[ωB97X-D3(BJ)] the product complex of the gas-phase ligand exchange Ir(acac)(CO)2 + AlI3 → IrI(CO)2 + Al(acac)I2, singlet; acac: acetylacetonate: entropy relative to the separated reactants at 298 K and 1 bar = -176.5 J/(mol K), r_Ir–I (extra reactant–reactant bond) = 2.68 Å, Mayer bond order for the additional inter-reactant Ir-I bond = 0.48, Hirshfeld fragment charge (first reactant) = -0.02 e